Relaxed structures from a DFT study of gaseous Cu(acac)(thf); name: (acetylacetonato)(tetrahydrofuran)copper

They can include metastable forms and fragments. An ion may have rearranged or come apart. Learned potentials proposed many of the starting structures.

The neutral form of Cu(acac)(thf) (9 C, 1 Cu, 15 H and 3 O atoms, singlet), relaxed in ωB97X-D3(BJ):
28
pbc="F F F"
Cu 0.319 0.665 -0.586
C 0.983 -1.095 -4.314
C 0.751 -0.957 -2.822
O 0.617 0.243 -2.421
C 0.708 -2.13 -2.044
C 0.505 -2.236 -0.644
C 0.498 -3.626 -0.032
O 0.327 -1.283 0.164
H 1.096 -2.139 -4.636
H 1.887 -0.528 -4.588
H 0.138 -0.636 -4.85
H 0.845 -3.069 -2.583
H -0.464 -3.786 0.479
H 1.287 -3.682 0.735
H 0.654 -4.424 -0.771
C -1.122 3.166 2.561
C -1.212 1.729 3.085
C -0.089 1.038 2.322
O -0.029 1.73 1.049
C -0.802 2.947 1.087
H -2.047 3.743 2.705
H -0.3 3.706 3.058
H -1.084 1.654 4.174
H -2.185 1.283 2.822
H -0.251 -0.028 2.116
H 0.886 1.166 2.821
H -0.199 3.747 0.632
H -1.715 2.803 0.485

The cation of Cu(acac)(thf) (9 C, 1 Cu, 15 H and 3 O atoms, charge +1, doublet), relaxed in ωB97X-D3(BJ):
28
pbc="F F F"
Cu 0.326 0.604 -0.596
C 1.39 -1.004 -4.206
C 0.935 -0.948 -2.779
O 0.853 0.242 -2.286
C 0.634 -2.118 -2.069
C 0.206 -2.159 -0.733
C -0.088 -3.472 -0.067
O 0.031 -1.128 0.02
H 1.446 -2.033 -4.581
H 2.379 -0.526 -4.286
H 0.694 -0.421 -4.828
H 0.744 -3.066 -2.592
H -1.131 -3.468 0.287
H 0.559 -3.578 0.816
H 0.069 -4.322 -0.742
C -1.283 2.964 2.478
C -0.705 1.747 3.208
C 0.396 1.277 2.271
O -0.068 1.675 0.931
C -1.269 2.513 1.029
H -2.296 3.226 2.814
H -0.637 3.846 2.612
H -0.312 1.992 4.205
H -1.471 0.965 3.326
H 0.548 0.189 2.258
H 1.353 1.792 2.441
H -1.162 3.325 0.296
H -2.141 1.888 0.776

The anion of Cu(acac)(thf) (9 C, 1 Cu, 15 H and 3 O atoms, charge -1, doublet), relaxed in ωB97X-D3(BJ):
28
pbc="F F F"
Cu -3.296 -0.475 -0.292
C 0.19 -2.64 1.361
C -0.67 -1.83 0.394
O -1.811 -1.52 0.815
C -0.105 -1.503 -0.864
C -0.737 -0.766 -1.898
C 0.053 -0.54 -3.185
O -1.887 -0.265 -1.873
H 1.194 -2.858 0.969
H -0.327 -3.587 1.586
H 0.28 -2.085 2.309
H 0.909 -1.858 -1.059
H 0.107 0.542 -3.384
H -0.495 -1 -4.022
H 1.071 -0.956 -3.146
C -0.51 2.031 0.511
C -0.148 1.368 1.859
C 1.347 1.063 1.707
O 1.847 2.052 0.812
C 0.847 2.17 -0.202
H -1.211 1.418 -0.073
H -0.981 3.014 0.667
H -0.309 2.066 2.695
H -0.748 0.466 2.046
H 1.498 0.056 1.273
H 1.92 1.135 2.644
H 0.994 3.139 -0.703
H 0.979 1.362 -0.944
